Calculations on Cu on Si's site in 3C-SiC [F-43m] (net spin 3 μB at charge 0 and 2 μB at charge -1) with HSE06 + one-dimensional multiphonon theory (remark: the spin is unsure; the carrier changes its orbital on the way; from an extrapolated curve; other routes probably dominate; such values missed their lab check badly, and real capture can be far faster) yield an electron capture cross section by direct multiphonon emission at 300 K for the defect in charge state 0 of 6.1e-18 cm², an electron capture cross section by direct multiphonon emission at 150 K for the defect in charge state 0 of 5.3e-18 cm², an electron capture cross section by direct multiphonon emission at 450 K for the defect in charge state 0 of 9.1e-18 cm², a nonradiative electron capture coefficient at 300 K, direct multiphonon emission, for a center initially in charge state 0 of 1.3e-10 cm³/s, a thermal activation energy of σn near 300 K, electron capture at q = 0 of 0.02 eV and a hole capture cross section by direct multiphonon emission at 300 K for the defect in charge state -1 of 3.7e-20 cm².